We ran DFT-PBEsol on As₄Ba₃Zn₂ in C2/m, monoclinic and found that its lowest Γ-point phonon frequency excluding acoustic modes (imaginary reported as negative) is 61.25 1/cm.
We ran DFT (LDA) on SnSe2O6 in P21/c (-1.2% biaxial strain in the (100) plane) and found that its calculated bandgap is 3.43 eV.
When TaCo3Zn2 in P4/mmm is calculated with PET-OMat-S (machine-learned potential) (remark: without LO-TO splitting), the highest-frequency Γ mode without LO–TO splitting is 240 1/cm.
We ran DFT-PBEsol on KCuO in I4/mmm (+3% biaxial strain in the (001) plane, other dimensions held) and found that its E_strain is 8.777 meV atom⁻¹ and its average in-plane normal stress (+ tensile, − compressive) is 2.232 GPa.